Calculated properties

| Compound | Space group | Case | Method | Result |
|---|---|---|---|---|
| In4Sb3Bi | P-43m, No. 215 | under biaxial strain of +4.5% in the (001) plane | LDA+SOC | lowest zone-center optical phonon frequency (negative if imaginary) 31.19 cm^-1 |
| hexagonal perovskite Ba5Ta4O15 | - | under uniaxial strain of +1.6% in the [1-100] direction | PET-OMat-S (machine-learned potential) | lowest zone-center optical phonon frequency (negative if imaginary) 50.68 cm^-1 |
| PbZnSeTe | R3m | on the lattice of HgZnSeTe | DFT-PBEsol | lowest zone-center optical phonon frequency (negative if imaginary) -42.89 cm^-1 |
| ordered CaAl0.5Ga0.5TaO5 | C2, No. 5 | - | DFT (r2SCAN) | lowest zone-center optical phonon frequency (negative if imaginary) 45.97 cm^-1; mean clamped-ion dielectric constant 3.775; isotropically averaged refractive index n(λ → ∞) 1.943 |